DFT results

According to DFT-HSE06, F on O's site next to a vacancy of Mg in MgO (space group Fm-3m) (charge 0, spin 1/2, about C4v symmetry, nucleus: Mg with 6 O at 2.04 to 2.15 Å, 2.15 Å from the atom with the most spin, mean of 4 alike) (remark: HSE06, which gave the structure, may spread the hole too far; the isotropic part lacks core polarization) has an isotropic part of the ²⁵Mg hyperfine tensor of 2.12 MHz and a b(²⁵Mg) = (A∥ − a)/2 of -0.23 MHz.